{"formula": "ordered VS1.5Se0.5", "case": "freestanding sheet, lattice parameters set to Mo2S3Se values", "xc": "r2SCAN meta-GGA", "remark": "doubtful", "CBM depth below vacuum [eV]": 5.46}
{"formula": "ordered W0.5Mo0.5S2", "sg": "No. 187", "xc": "DFT-LDA", "average volume per atom [Å³ per atom]": 17.1}
{"formula": "ordered Hf0.5Zr0.5O2", "sg": "No. 88", "xc": "LAK", "calculated min. direct gap [eV]": 5.024}
{"formula": "B7N6As", "sg": "No. 119", "xc": "DFT (PBE)", "remark": "doubtful: it includes the strain energy of another functional's geometry", "formation enthalpy [eV/atom]": -0.72}
{"formula": "LuMnO3", "sg": "P63cm", "xc": "PBE+U", "formation enthalpy [eV/atom]": -3.12}
{"formula": "ordered In0.5Al0.5Sb", "sg": "No. 156", "xc": "r2SCAN+D3(BJ)", "calculated min. direct gap [eV]": 0.961}
{"formula": "Li3CaMnN3 (lithium calcium manganese nitride)", "sg": "No. 148", "xc": "DFT (PBEsol)", "largest on-site spin moment [μ_B]": 1.513}
{"formula": "Sn3SeTe2", "sg": "P-3m1", "case": "at 2 GPa", "xc": "PET-OMAD-S (machine-learned potential)", "lowest optical phonon frequency at Γ (imaginary shown as negative) [1/cm]": 54.81}